With HSE12s, we obtain for Br_Te in cobalt(II) telluride (P4/nmm, #129) (on 1 of 16 sublattice sites) (remark: doubtful: the cells may be in different spin or electronic states, so their differences needn't come from the stated change) a density of electronic states g(E) within roughly 0.4 eV on either side of the Fermi level of 0.480 states/eV per atom. Calculations on neutral H_i in manganese metal (Cmcm, #63) (supercell of 24 atoms) with PBEsol yield a density of electronic states g(E) within roughly 0.4 eV on either side of the Fermi level of 1.223 states/eV per atom. Calculations on neutral Vac_Pt (4-fold site) in Ca2Pt3PdAl4 (P-4m2, #115) (supercell of 40 atoms) with r2SCAN yield a density of electronic states g(E) within roughly 0.4 eV on either side of the Fermi level of 0.437 states/eV per atom. Calculations on Pd_Co (site 4 of 7) in Co7NiCu4 (P3m1, #156) (14.3% Pd doping) with LDA (VWN) yield a density of electronic states g(E) within roughly 0.4 eV on either side of the Fermi level of 0.844 states/eV per atom, a spin polarization P close to the Fermi level of -45.62 %, a total spin moment ms of the cell of 10.3 Bohr magnetons and a maximum site-projected spin moment of 1.748 Bohr magnetons.